Computed values

| Crystal | Symmetry | System | Functional | Remark | Result |
|---|---|---|---|---|---|
| SrLa₂InN (strontium lanthanum indium nitride) | P4/mmm | - | r2SCAN | - | average DOS within approximately ±0.2 eV of the Fermi level 0.488 states/eV per atom; isotropically averaged Drude plasma energy 1.921 eV; bare c-axis plasma frequency ωp,c 1.903 eV; direction-averaged ρλ 40.09 10⁻¹⁶ Ω m²; basal-plane resistivity scaling figure of merit (ρ0λ) 40.62 10⁻¹⁶ Ω m²; ρλ product along [001] 39.09 10⁻¹⁶ Ω m² |
| TaAu intermetallic | P4/nmm | +1.2% uniaxial strain along [100] | HSE06 | - | average DOS within approximately ±0.2 eV of the Fermi level 0.604 states/eV per atom; Fermi velocity averaged over the Fermi surface 5.414 10⁵ m/s; strain energy 2.097 meV per atom; uniaxial stress (+ tensile, − compressive) 2.197 GPa |
| hexagonal palladium monotelluride | - | +2.4% uniaxial strain along [1-100], other dimensions held | r2SCAN | - | average DOS within approximately ±0.2 eV of the Fermi level 0.520 states/eV per atom; strain energy 4.975 meV per atom; uniaxial stress (+ tensile, − compressive) 2.991 GPa |
| ZrAuGa intermetallic | P6₃mc | - | rSCAN | - | average DOS within approximately ±0.2 eV of the Fermi level 0.284 states/eV per atom; total energy with respect to the F-43m structure -48.11 meV per atom |
| Ti₃Mg₂ intermetallic | R-3m | -1.6% biaxial strain in the (0001) plane | WC | - | average DOS within approximately ±0.2 eV of the Fermi level 1.283 states/eV per atom; spin polarization near EF 2.71 %; largest single-site spin moment (m_max) 0.719 Bohr magnetons |
| MoPt₆Zn intermetallic | P4/mmm | - | HSE06 | - | average DOS within approximately ±0.2 eV of the Fermi level 0.433 states/eV per atom; polycrystalline shear modulus in the Voigt-Reuss-Hill approximation 98.11 GPa; Young's modulus (Voigt–Reuss–Hill average) 261.0 GPa; second-order elastic constant C11 347.9 GPa; second-order elastic constant C12 225.3 GPa; second-order elastic constant C13 205.5 GPa |
| HfNiPtPd intermetallic | Pmmm | on the lattice of HfRhPtPd | PBEsol | - | average DOS within approximately ±0.2 eV of the Fermi level 0.231 states/eV per atom; Fermi velocity averaged over the Fermi surface 2.914 10⁵ m/s; largest single-site spin moment (m_max) 0.000 Bohr magnetons; isotropically averaged Drude plasma energy 2.481 eV; direction-averaged ρλ 47.32 10⁻¹⁶ Ω m² |
| PtCuAl₂ intermetallic | I-4m2 | - | HSE06 | - | average DOS within approximately ±0.2 eV of the Fermi level 0.155 states/eV per atom; Fermi velocity averaged over the Fermi surface 11.46 10⁵ m/s |
| Hf₃Pt₂Au intermetallic | P4/mmm | - | OFR2 | - | average DOS within approximately ±0.2 eV of the Fermi level 0.805 states/eV per atom |
| Mg2Al | P63/mmc | - | PBEsol+D3 | - | average DOS within approximately ±0.2 eV of the Fermi level 0.418 states/eV per atom |
| HfV₃P₂ (hafnium vanadium phosphide) | I4mm | - | PBEsol | - | average DOS within approximately ±0.2 eV of the Fermi level 0.799 states/eV per atom |
| In₂YTe₂S₂ | Cm | - | HSE06 | - | average DOS within approximately ±0.2 eV of the Fermi level 0.256 states/eV per atom |
| Al₃InN₃As | R3m | +0.75% biaxial strain in the (0001) plane | PBEsol | - | average DOS within approximately ±0.2 eV of the Fermi level 0.148 states/eV per atom; strain energy 0.970 meV per atom; ⟨σ∥⟩ (tension positive) 1.276 GPa |
| La₂MnSn intermetallic | R3m | - | PBEsol+SOC | not the ground state | average DOS within approximately ±0.2 eV of the Fermi level 1.348 states/eV per atom; largest single-site spin moment (m_max) 3.407 Bohr magnetons; largest orbital moment magnitude on any atom 0.037 Bohr magnetons |
| Al₄NPBi₂ | Pm | - | r2SCAN | - | average DOS within approximately ±0.2 eV of the Fermi level 0.192 states/eV per atom |
| La2PdPt | Amm2 | on the lattice of La2PdCu | HSE06 | - | average DOS within approximately ±0.2 eV of the Fermi level 0.621 states/eV per atom; Fermi velocity averaged over the Fermi surface 5.724 10⁵ m/s |
| BaAgZn₆ intermetallic | P4/mmm | - | HISS+SOC | doubtful | average DOS within approximately ±0.2 eV of the Fermi level 0.392 states/eV per atom |
| V7Mo | I4/mmm | - | WC | - | average DOS within approximately ±0.2 eV of the Fermi level 1.573 states/eV per atom |
| BaMgAu₂Sn intermetallic | I-4m2 | - | HSE06 | - | average DOS within approximately ±0.2 eV of the Fermi level 0.378 states/eV per atom; polycrystalline shear modulus in the Voigt-Reuss-Hill approximation 20.37 GPa; Young's modulus (Voigt–Reuss–Hill average) 54.67 GPa; second-order elastic constant C11 98.93 GPa; second-order elastic constant C12 26.26 GPa; second-order elastic constant C13 49.85 GPa |
| TiRuGe (titanium ruthenium germanide) | P-62m | - | r2SCAN+rVV10 | - | average DOS within approximately ±0.2 eV of the Fermi level 0.558 states/eV per atom |
| HfTiWSi₆ (hafnium titanium tungsten silicide) | P2 | - | optB88-vdW | - | average DOS within approximately ±0.2 eV of the Fermi level 0.254 states/eV per atom |
| BaAu₂In intermetallic | R-3m | - | PBEsol | - | average DOS within approximately ±0.2 eV of the Fermi level 0.494 states/eV per atom; Fermi velocity averaged over the Fermi surface 6.794 10⁵ m/s; polycrystalline shear modulus in the Voigt-Reuss-Hill approximation 19.83 GPa; Young's modulus (Voigt–Reuss–Hill average) 52.86 GPa; second-order elastic constant C11 100.4 GPa; second-order elastic constant C12 54.87 GPa |
| RuIn₂ intermetallic | Fddd | at 3 GPa | mBEEF | - | average DOS within approximately ±0.2 eV of the Fermi level 0.116 states/eV per atom |
| La2NiPd | P4/mmm | - | HSE12s | - | average DOS within approximately ±0.2 eV of the Fermi level 0.714 states/eV per atom |